FeNi2Te4 [C2/m, #12] by PET-OMat-S (machine-learned potential) -> shear modulus (Hill average) 38.06 GPa, Young's modulus (Hill average) 94.74 GPa, Poisson's ratio (Hill average) 0.245, longitudinal speed of sound in a polycrystal 3.739 km/s, transverse speed of sound in a polycrystal 2.174 km/s, elastic Debye temperature 263.9 K
IrTl2BiO8 [Cmmm, #65] by SevenNet-l3i5 (machine-learned potential) -> lowest optical phonon at the zone centre (negative if imaginary) 40.11 cm⁻¹
PdTeO3 [P2_1/m, #11], (001)-plane biaxial strain: +1% by r2SCAN+rVV10 -> lattice constant a 3.921 Å, lattice constant b 6.299 Å, lattice constant c 6.316 Å, density 6.145 g/cm³, mean distance to the nearest neighbour 1.930 Å, shortest distance from Te to its first shell of neighbours 1.890 Å
Ca2AgCuS2F2 [P-4m2] by r2SCAN -> median energy of the optical transitions 6.283 eV
SrTlO6I [P312, #149] by PBEsol -> volume 15.3 Å³ per atom
ordered ZnSe0.25S0.25Te0.5 [Aem2, #39] by WC -> volume 24.7 Å³ per atom
ordered Cd0.25Hg0.75Te [Pmn2_1, #31], (001)-plane biaxial strain: -1.5% by PBEsol -> volume 33.9 Å³ per atom
Rb4NaAgLi2Te4 [I-42m, #121] by PET-OMat-S (machine-learned potential) -> shear modulus (Hill average) 9.39 GPa, Young's modulus (Hill average) 24.00 GPa, elastic constant C11 33.48 GPa, elastic constant C12 8.51 GPa, elastic constant C13 12.83 GPa, elastic constant C33 26.77 GPa
Nb3TaVN5 [Cm, #8], (001)-plane biaxial strain: -1% by r2SCAN -> volume 10.3 Å³ per atom
Sr2RuFeSe6 [C2/m, #12] by r2SCAN (remark: not the ground state; doubtful: it includes the strain energy of another functional's geometry) -> formation energy -0.87 eV per atom
LiNbIrAl [F-43m, #216] by WC -> lowest optical phonon at the zone centre (negative if imaginary) 195.4 cm⁻¹
Ba2BiBr [R-3m] by AM05 (remark: doubtful: it includes the strain energy of another functional's geometry) -> formation energy -1.44 eV per atom
NbCu4 [R-3m, #166] by PET-OMat-S (machine-learned potential) (remark: without LO-TO splitting) -> highest zone-center phonon 236 cm⁻¹
ZrScP4 [P6/mmm, #191] by PET-OMAD-S (machine-learned potential) (remark: without LO-TO splitting) -> highest zone-center phonon 240 cm⁻¹
BaAlInPo4 [P4_222, #93] by LDA (remark: doubtful: it includes the strain energy of another functional's geometry) -> energy relative to the I222 order 2.870 meV/atom
ordered Sn0.875Si0.125 [Cm, #8] by PBEsol -> density of states within about 0.2 eV of the Fermi level 0.074 states/eV per atom